DFT results

| Crystal | Symmetry | Case | Functional | Calculated direct band gap [eV] |
|---|---|---|---|---|
| tetragonal Ba4PbSn5O15 | No. 123 | +2.25% shear deformation between [100] and [001] | DFT-LDA | 1.736 |
| monoclinic HfSSe | No. 12 | +3.6% shear deformation between [010] and [100] | HSE06@PBE | 1.166 |
| tetragonal Ca2CdSnF8 | No. 99 | - | HSE06@PBE | 4.261 |
| germanium selenide | - | 2D sheet, in-plane εxx = εyy = +3% | GLLB-SC | 1.905 |